| Compound | Symmetry | Method | Density of states within about 0.4 eV of the Fermi energy [states/eV per atom] |
|---|---|---|---|
| Pt₄SSeTe₆ | Pm | DFT (LDA) | 0.398 |